1. methylated amorphous SiO2 as a model for SiOCH, with 2.8 Si–CH3 nm⁻² and 1.4 OH nm⁻², reaction AsH3 → AsH2* + H* (with the H going to the surface's O, opening one of the surface's Si-O bonds), surface cell area 1.45 nm², p = 10 Pa: transition-state theory on r²SCAN+rVV10 (remark: this method missed its lab check on sticking probabilities; a lower path may exist; one patch of a glass that a learned potential made; the slab may have a lower form; with estimated vibrations) log10 of the prefactor of the reaction from the adsorbed state in s⁻¹ (250 °C) 11.0, log10 of the rate constant of the reaction from the adsorbed state in s⁻¹ (250 °C) -14.3